r²SCAN predicts that Au(Ru) in CsCl-type ruthenium monosilicide in Pm-3m, No. 221 (substituted fraction x = 1/16) has an a of 2.932 angstrom, an avg. dopant–NN distance (8 neighbors) of 2.616 angstrom and a per-atom volume change ΔV/V_0 of 1.892 %.